DFT results

Q: What does PBEsol+DMFT give for Br substituting for S in rhombohedral Ti2InS [R-3m, No. 166] (25% Br doping)?
A: The largest long-lived d-shell local moment in the paramagnetic state is 0.240 μB and the largest instantaneous d-shell magnetic moment is 1.705 μB.

Task: estimate the PBEsol+DMFT result for a tetragonal HfCo2Ga5(100) slab [I4/mmm, No. 139] (slab thickness = 5.9 Å).
Answer: largest long-lived d-shell local moment in the paramagnetic state 0.498 μB, largest instantaneous d-shell magnetic moment 1.470 μB and effective mass enhancement 1.543

Task: estimate the PBEsol+DMFT result for an orthorhombic Fe2Pd7(010) slab [Fmmm, No. 69] (slab thickness = 11.3 Å).
Answer: largest long-lived d-shell local moment in the paramagnetic state 3.029 μB and largest instantaneous d-shell magnetic moment 3.133 μB

Q: What does PBEsol+DMFT give for Ge substituting for Si in tetragonal CaMnFeSi2 [I-4m2, No. 119] (25% Ge doping)?
A: The largest long-lived d-shell local moment in the paramagnetic state is 2.372 μB and the largest instantaneous d-shell magnetic moment is 2.854 μB.

Q: What does PBEsol+DMFT give for a neutral Co-on-Cu antisite in cubic NbCo4Cu [F-43m, No. 216] (24-atom supercell)?
A: The largest long-lived d-shell local moment in the paramagnetic state is 1.479 μB and the largest instantaneous d-shell magnetic moment is 1.819 μB.

Q: What does PBEsol+DMFT give for Fe substituting for Ru (8-fold site) in tetragonal V4Ru3Co [P4/mmm, No. 123] (substitution level 1/12)?
A: The largest long-lived d-shell local moment in the paramagnetic state is 1.679 μB and the largest instantaneous d-shell magnetic moment is 2.213 μB.

Q: What does PBEsol+DMFT give for tetragonal Mn6GeSi [P4/mmm, No. 123]?
A: The largest long-lived d-shell local moment in the paramagnetic state is 2.661 μB and the largest instantaneous d-shell magnetic moment is 3.075 μB.

Q: What does PBEsol+DMFT give for Mo substituting for Sb (site 1 of 3) in trigonal SbTe [P-3m1, No. 164] (substitution level 1/18)?
A: The largest long-lived d-shell local moment in the paramagnetic state is 2.652 μB and the largest instantaneous d-shell magnetic moment is 2.961 μB.

Q: What does PBEsol+DMFT give for an orthorhombic Ni5Si(010) slab [Cmmm, No. 65] (slab thickness = 5.1 Å)?
A: The largest long-lived d-shell local moment in the paramagnetic state is 0.244 μB, the largest instantaneous d-shell magnetic moment is 1.009 μB and the effective mass enhancement is 1.974.

Q: What does PBEsol+DMFT give for a neutral Ag-on-S antisite (next to 1 Ag and 3 Cr) in rhombohedral Ag2Cr3TaS8 [R-3m, No. 166] (28-atom supercell)?
A: The largest long-lived d-shell local moment in the paramagnetic state is 3.129 μB and the largest instantaneous d-shell magnetic moment is 3.370 μB.

Q: What does PBEsol+DMFT give for tetragonal Sc2VRh5B2 [P4/mbm, No. 127]?
A: The largest long-lived d-shell local moment in the paramagnetic state is 1.077 μB and the largest instantaneous d-shell magnetic moment is 2.059 μB.

Task: estimate the PBEsol+DMFT result for corundum-type titanium(III) oxide.
Answer: largest long-lived d-shell local moment in the paramagnetic state 0.144 μB and largest instantaneous d-shell magnetic moment 1.329 μB

Task: estimate the PBEsol+DMFT result for a monoclinic Rb2P2MnS6(010) slab [P2_1/c, No. 14] (slab thickness = 18.3 Å).
Answer: largest long-lived d-shell local moment in the paramagnetic state 4.806 μB and largest instantaneous d-shell magnetic moment 4.826 μB

Q: What does PBEsol+DMFT give for a monoclinic WTiO4(001) slab [P2_1, No. 4] (slab thickness = 10.1 Å)?
A: The largest long-lived d-shell local moment in the paramagnetic state is 0.000 μB and the largest instantaneous d-shell magnetic moment is 1.233 μB.

Q: What does PBEsol+DMFT give for Pd substituting for Ta in L12 TaCo3 (substitution level 1/8)?
A: The largest long-lived d-shell local moment in the paramagnetic state is 0.333 μB and the largest instantaneous d-shell magnetic moment is 1.474 μB.

Q: What does PBEsol+DMFT give for rhombohedral copper(I) hexafluoroantimonate (CuSbF6) [R-3, No. 148]?
A: The largest long-lived d-shell local moment in the paramagnetic state is 0.003 μB and the largest instantaneous d-shell magnetic moment is 0.160 μB.

Task: estimate the PBEsol+DMFT result for a (001) film of Pt2NiCu3 (about 11 Å thick (on the ordered crystal's own axes)).
Answer: largest long-lived d-shell local moment in the paramagnetic state 0.467 μB, largest instantaneous d-shell magnetic moment 1.034 μB and effective mass enhancement 1.677

Task: estimate the PBEsol+DMFT result for a neutral Ta-on-Cr antisite in rhombohedral Ta2CrFe3 [R-3m, No. 166] (24-atom supercell).
Answer: largest long-lived d-shell local moment in the paramagnetic state 0.739 μB and largest instantaneous d-shell magnetic moment 2.051 μB

Q: What does PBEsol+DMFT give for Ga substituting for Zn in tetragonal La2FeZnC [P4/mmm, No. 123] (16.7% Ga doping)?
A: The largest long-lived d-shell local moment in the paramagnetic state is 0.841 μB and the largest instantaneous d-shell magnetic moment is 1.990 μB.

Q: What does PBEsol+DMFT give for the (110) surface of MgSc2Co [P4/mmm] (4.4 Å film)?
A: The largest long-lived d-shell local moment in the paramagnetic state is 0.088 μB, the largest instantaneous d-shell magnetic moment is 1.409 μB and the effective mass enhancement is 1.049.

Task: estimate the PBEsol+DMFT result for orthorhombic Ta3Ir2PdGaAl2 [Amm2, No. 38].
Answer: largest long-lived d-shell local moment in the paramagnetic state 0.019 μB, largest instantaneous d-shell magnetic moment 0.774 μB and effective mass enhancement 1.002

Task: estimate the PBEsol+DMFT result for Mg substituting for Ti (next to 6 Pt, 4 Ti and 2 Zn) in orthorhombic Ti3Pt2Zn [Pmma, No. 51] (substitution level 1/12).
Answer: largest long-lived d-shell local moment in the paramagnetic state 0.380 μB and largest instantaneous d-shell magnetic moment 1.693 μB

Q: What does PBEsol+DMFT give for tetragonal WCo8 [I4/mmm, No. 139]?
A: The largest long-lived d-shell local moment in the paramagnetic state is 0.558 μB, the largest instantaneous d-shell magnetic moment is 1.563 μB and the effective mass enhancement is 1.926.

Task: estimate the PBEsol+DMFT result for trigonal Co4Ag5Cu3 [P3m1, No. 156].
Answer: largest long-lived d-shell local moment in the paramagnetic state 1.402 μB and largest instantaneous d-shell magnetic moment 1.796 μB